With DFT-PBEsol, we obtain for ordered Mg<sub>0.25</sub>Zn<sub>0.75</sub>O in Amm2, #38 (uniaxially strained by -2.4% along [010]) an E<sub>strain</sub> of 2.593 meV atom⁻¹ and a σ (uniaxial, tension positive) of -2.840 GPa.

Calculations on CuCr<sub>4</sub>AlTe<sub>8</sub> in F-43m, #216 (uniaxially strained by -1.2% along [110]) with MACE-MPA-0 (machine-learned potential) yield an E<sub>strain</sub> of 0.616 meV atom⁻¹ and a σ (uniaxial, tension positive) of -0.596 GPa.

Calculations on CdZn<sub>5</sub>O<sub>6</sub> in Cm, #8 (+2.4% isotropic strain within the (100) plane) with PET-OMAD-S (machine-learned potential) yield an E<sub>strain</sub> of 8.916 meV atom⁻¹ and a mean in-plane normal stress in the tension-positive convention of 4.750 GPa.

With PET-OMAD-S (machine-learned potential), we obtain for lead tetroxide in P4<sub>2</sub>/mbc, #135 (uniaxially strained by +2% along [100]) an E<sub>strain</sub> of 0.399 meV atom⁻¹ and a σ (uniaxial, tension positive) of 0.325 GPa.

Calculations on wurtzite GaN in P63mc (+1.2% biaxial strain in the (11-20) plane) with GFN1-xTB (tight binding) yield an E<sub>strain</sub> of 2.276 meV atom⁻¹ and a mean in-plane normal stress in the tension-positive convention of 2.314 GPa.

Calculations on GaAl<sub>3</sub>PSbAs<sub>2</sub> in Amm2, #38 (under biaxial strain of +3.6% in the (001) plane, other dimensions fixed) with GFN1-xTB (tight binding) yield an E<sub>strain</sub> of 23.98 meV atom⁻¹ and a mean in-plane normal stress in the tension-positive convention of 4.252 GPa.

Calculations on HfZrO4 in P-4m2 (-2.25% biaxial strain in the (001) plane, other dimensions held) with PET-MAD-S 1.6 (machine-learned potential) yield an E<sub>strain</sub> of 22.69 meV atom⁻¹ and a mean in-plane normal stress in the tension-positive convention of -15.11 GPa.

Calculations on rutile SnO2 in P42/mnm (+1.5% shear strain between [100] and [001]) with rigid-ion Morse (force field) yield an E<sub>strain</sub> of 1.054 meV atom⁻¹ and a σ<sub>shear</sub> of 1.881 GPa.

With PET-MAD-S 1.6 (machine-learned potential), we obtain for CsCu<sub>3</sub>S<sub>2</sub> in P-3m1, #164 (uniaxially strained by -3% along [1-100]) an E<sub>strain</sub> of 0.838 meV atom⁻¹ and a σ (uniaxial, tension positive) of -0.317 GPa.

With PET-OMat-S (machine-learned potential), we obtain for V2B3 in Cmcm (+4.5% shear strain between [001] and [010]) an E<sub>strain</sub> of 12.62 meV atom⁻¹ and a σ<sub>shear</sub> of 10.83 GPa.

With PET-OMat-S (machine-learned potential), we obtain for Ga<sub>5</sub>Al<sub>5</sub>C<sub>6</sub>N<sub>2</sub> in P3m1, #156 ([11-20]–[1-100] shear strain: +1.8%) an E<sub>strain</sub> of 1.215 meV atom⁻¹ and a σ<sub>shear</sub> of 1.795 GPa.

With optB86b-vdW, we obtain for Li<sub>2</sub>MgZrO<sub>4</sub> in I-4m2, #119 (uniaxially strained by -0.8% along [001]) an E<sub>strain</sub> of 0.319 meV atom⁻¹ and a σ (uniaxial, tension positive) of -0.870 GPa.

With MACE-MPA-0 (machine-learned potential), we obtain for La<sub>2</sub>Sc<sub>2</sub>SnSi in I4mm, #107 (-0.5% isotropic strain within the (001) plane) an E<sub>strain</sub> of 0.444 meV atom⁻¹ and a mean in-plane normal stress in the tension-positive convention of -0.533 GPa.

Calculations on CdZn<sub>2</sub>O<sub>3</sub> in Imm2, #44 (under biaxial strain of +1.5% in the (100) plane, other dimensions fixed) with PET-OMAD-S (machine-learned potential) yield an E<sub>strain</sub> of 5.244 meV atom⁻¹ and a mean in-plane normal stress in the tension-positive convention of 4.134 GPa.

With PBE+D3(BJ), we obtain for BiSbTe3 in R3m (+2.25% uniaxial strain along [1-100]) an E<sub>strain</sub> of 2.425 meV atom⁻¹ and a σ (uniaxial, tension positive) of 1.106 GPa.

Calculations on MgGeSb<sub>2</sub> in Pna2<sub>1</sub>, #33 (under biaxial strain of +1% in the (001) plane, other dimensions fixed) with PET-OMat-S+D3(BJ) (machine-learned potential) yield an E<sub>strain</sub> of 1.875 meV atom⁻¹ and a mean in-plane normal stress in the tension-positive convention of 0.943 GPa.